First-principles data

Q: What does r2SCAN-L give for a neutral missing Sr atom (5-fold site) in Sr5Al6 (P-6m2, No. 187) (supercell of 33 atoms)?
A: The near-Fermi-level density of states (DOS, window half-width ≈ 0.4 eV) is 0.658 states/eV per atom.

Task: estimate the HSE12s result for P substituting for C (site 2 of 3) in Ta4TiC5 (R-3m) (1 in 20).
Answer: near-Fermi-level density of states (DOS, window half-width ≈ 0.4 eV) 0.249 states/eV per atom

Task: estimate the TASK result for NdRu2CP (Cmcm, No. 63).
Answer: near-Fermi-level density of states (DOS, window half-width ≈ 0.4 eV) 1.035 states/eV per atom, spin polarization around the Fermi energy 62.98 % and largest local magnetic moment (spin contribution) 3.118 μ_B

Q: What does r²SCAN give for Rh3CuAl2 (P4/mmm, No. 123)?
A: The near-Fermi-level density of states (DOS, window half-width ≈ 0.4 eV) is 0.541 states/eV per atom.

Q: What does GGA-PBEsol give for Zn7Al (P-6m2, No. 187)?
A: The near-Fermi-level density of states (DOS, window half-width ≈ 0.4 eV) is 0.242 states/eV per atom.

Q: What does r²SCAN give for Li incorporated on the Mg sublattice in Ba2MgAg2 (P4/mbm, No. 127) (1/6 substitution)?
A: The near-Fermi-level density of states (DOS, window half-width ≈ 0.4 eV) is 0.674 states/eV per atom.

Task: estimate the TM result for Nb incorporated on the Ta sublattice (site 2 of 3) in Ta5Rh (P4/mmm, No. 123) (1/20 substitution).
Answer: near-Fermi-level density of states (DOS, window half-width ≈ 0.4 eV) 0.837 states/eV per atom

Q: What does HSE give for the neutral H interstitial in Zr2PtGa2 (P4/mbm, No. 127) (supercell of 30 atoms)?
A: The near-Fermi-level density of states (DOS, window half-width ≈ 0.4 eV) is 0.240 states/eV per atom.

Q: What does GGA-PBEsol give for Sc3P2 (Pnma)?
A: The near-Fermi-level density of states (DOS, window half-width ≈ 0.4 eV) is 0.755 states/eV per atom.

Task: estimate the MS-PBEl result for Ir incorporated on the Si sublattice in Mn5Si3-type pentatitanium trisilicide (1/12 substitution).
Answer: near-Fermi-level density of states (DOS, window half-width ≈ 0.4 eV) 0.732 states/eV per atom

Q: What does r²SCAN give for neutral interstitial Au in Sr2PtAuN (P4/mmm, No. 123) (supercell of 30 atoms)?
A: The near-Fermi-level density of states (DOS, window half-width ≈ 0.4 eV) is 0.416 states/eV per atom.

Q: What does r2SCAN+SOC give for vanadium incorporated on the Nb sublattice in NbRh2Pt (P4/mmm, No. 123) (1/8 substitution)?
A: The near-Fermi-level density of states (DOS, window half-width ≈ 0.4 eV) is 0.621 states/eV per atom.